Compound & Space group & Functional & Hole mass (harmonic mean over directions) [m_e] \\
\hline
Rb$_2$SrSnTe$_4$ & I$\bar{4}$2m, No. 121 & r2SCAN & 1.272 \\